With PBEsol + non-self-consistent spin-orbit coupling on rescaled r2SCAN geometries, we obtain for a free-standing 0.39 nm thick (111) film of TaC [Fm-3m] (3 atomic layers, both faces Ta-terminated) a density of states at the Fermi level of 0.803 states/(eV atom).
With r2SCAN on PBEsol geometries, we obtain for randomly distributed Zr_Al substitutional defects in RuAl [Pm-3m, cubic] (Al-site fraction 6%, overall site fraction 2.8/100) a density of states at the Fermi level of 0.77 states/(eV atom).
With PBEsol on rescaled r2SCAN geometries, we obtain for a free-standing 0.87 nm thick (111) film of TiSi2 [Fddd] (with a the shortest axis and c the longest, 14 atomic layers, both faces Si-terminated and cut 0.28 Å above the next Si layer, with 4.4 O atoms/nm² adsorbed in an ordered layer on the top face) (remark: partly reconstructed from the ideal cut) a DOS at EF per conductor atom of 0.532 states/(eV atom).
Calculations on randomly distributed Zn_Rh substitutional defects in Rh [Fm-3m, cubic] (defect-to-lattice-site ratio 5.8:100) with r2SCAN on PBEsol geometries yield a density of states at the Fermi level of 1.2 states/(eV atom).
With LDA on PBEsol geometries, we obtain for randomly placed Pd atoms on Cu sites in CuAl2 [I4/mcm] (2.9 per 100 lattice sites, or 9% of the Cu sites) a density of states at the Fermi level of 0.34 states/(eV atom).
Calculations on randomly distributed Si vacancies in YSi [Cmcm, orthorhombic] (12% Si-site defects, equivalent to 6.2 in every 100 lattice sites, spins initialized ferromagnetically) with r2SCAN on PBEsol geometries (remark: this functional tends to overestimate metals' moments; relaxed without spin) yield a density of states at the Fermi level of 0.53 states/(eV atom).
Calculations on a free-standing [110] NW (diameter 0.99 nm) of Co [Fm-3m, cubic] (18-atom repeat unit) with RPBE on rescaled PBEsol geometries (remark: a lower magnetic state may have been missed) yield a density of states at the Fermi level of 1.04 states/(eV atom).
With LDA on PBEsol geometries, we obtain for site-exchange disorder in CoSi2 [Fm-3m, cubic] (degree of long-range order 0.89 on a scale from 0 (random) to 1 (ordered), ferromagnetic initial guess) a density of states at the Fermi level of 0.35 states/(eV atom) and an excess energy per atom over the defect-free crystal of 0.080 eV atom⁻¹.
Calculations on a random distribution of V on the Al sublattice of NiAl [Pm-3m, cubic] (24% Al-site defects, equivalent to 11.8 in every 100 lattice sites, spins initialized ferromagnetically) with LDA on PBEsol geometries yield a density of states at the Fermi level of 0.69 states/(eV atom).
With PBEsol on rescaled r2SCAN geometries, we obtain for a free-standing 0.71 nm thick (111) film of Au [Fm-3m] (3 atomic layers, with 6.8 H atoms/nm² adsorbed in an ordered layer on the top face) a DOS at EF per conductor atom of 0.349 states/(eV atom).
Calculations on a free-standing 1.17 nm thick (10-10) film of Ru [P63/mmc] (10 atomic layers, both faces Ru-terminated and cut 0.78 Å above the next layer, with 8.7 Cl atoms/nm² adsorbed in an ordered layer on the top face) with PBEsol on rescaled r2SCAN geometries (remark: functionals differ widely on its moments) yield a DOS at EF per conductor atom of 1.21 states/(eV atom).
With PBEsol, we obtain for randomly distributed Sb_Ir substitutional defects in Ir [Fm-3m, cubic] (defect-to-lattice-site ratio 12.0:100) a density of states at the Fermi level of 0.92 states/(eV atom).
Calculations on a free-standing (11-20) slab, 0.85 nm thick, of Al3Ir [P63/mmc, hexagonal] (4-atomic-layer-thick film) with PBEsol on rescaled r2SCAN geometries yield a density of states at the Fermi level of 0.272 states/(eV atom).
With LDA on PBEsol geometries, we obtain for randomly placed V atoms on Ni sites in NiSi [Pnma] (12.0 per 100 lattice sites, or 24% of the Ni sites, begun with parallel moments) (remark: a cell changed shape, which a film might not allow) a density of states at the Fermi level of 0.50 states/(eV atom).
With PBEsol on rescaled r2SCAN geometries, we obtain for a free-standing [2-1-10] NW (diameter 0.74 nm) of Re [P63/mmc, hexagonal] (8-atom repeat unit) (remark: partly reconstructed from the ideal cut) a density of states at the Fermi level of 1.35 states/(eV atom).
With LDA on PBEsol geometries, we obtain for randomly distributed Mo_W substitutional defects in W [Im-3m, cubic] (defect-to-lattice-site ratio 6.0:100) a density of states at the Fermi level of 0.47 states/(eV atom).
Calculations on randomly distributed Nb_Mo substitutional defects in Mo [Im-3m, cubic] (defect-to-lattice-site ratio 6.0:100) with r2SCAN on PBEsol geometries yield a density of states at the Fermi level of 0.48 states/(eV atom).
Calculations on randomly distributed Mo_Cu substitutional defects in Cu [Fm-3m, cubic] (5.8 defects per 100 lattice sites, initialized ferromagnetically) with LDA on PBEsol geometries (remark: relaxed without spin) yield a density of states at the Fermi level of 0.42 states/(eV atom).
Calculations on a free-standing (110) slab, 0.22 nm thick, of Ru2Al3 [I4/mmm, tetragonal] (thickness of 1 atomic plane) with r2SCAN (remark: magnetic here, unlike the bulk, perhaps spuriously) yield a density of states at the Fermi level of 0.572 states/(eV atom).
Calculations on a free-standing [001] NW (diameter 0.49 nm) of Ta2Si [I4/mcm, tetragonal] (6 atoms/cell, cell formula Ta4Si2) with RPBE on rescaled r2SCAN geometries (remark: run without spin, though it may be magnetic) yield a density of states at the Fermi level of 0.963 states/(eV atom).
With r2SCAN, we obtain for a free-standing (10-10) slab, 1.78 nm thick, of Ta2N [P-3m1, trigonal] (20-atomic-layer slab with two Ta-terminated surfaces, each cleaved 0.89 Å above the underlying Ta layer) (remark: magnetic here, unlike the bulk, perhaps spuriously; functionals differ widely on its moments) a density of states at the Fermi level of 0.515 states/(eV atom).